tetragonal ZrWAl6 intermetallic (P4/mmm, No. 123) by r2SCAN (remark: without LO-TO splitting) -> highest zone-center phonon frequency 374 cm⁻¹
TiSiC2 (P3m1) by PBEsol -> hole mass (harmonic mean over directions) 0.324 m_e, shear modulus (Hill average) 77.68 GPa, Young's modulus (Hill average) 203.7 GPa, elastic constant C11 347.6 GPa, elastic constant C12 133.4 GPa